First-principles data

## Fe2PtNi2 [No. 99]
GGA-PBEsol results
remark: doubtful
near-Fermi-level density of states (DOS, window half-width ≈ 0.4 eV): 1.016 states/eV per atom
spin polarisation near the Fermi level: -38.70 %